Computed values

At the PET-OMat-S (machine-learned potential) level, hexagonal SiSn (No. 187) shows an elastic tensor component C44 of 28.93 GPa, a Poisson's ratio (Hill) of 0.230, a hardness (Vickers, empirical estimate) of 5.230 GPa, a polycrystalline P-wave velocity of 4.756 km/s, a S-wave velocity of the polycrystalline material of 2.817 km/s and an elastic Debye temperature θ_D of 306.2 K.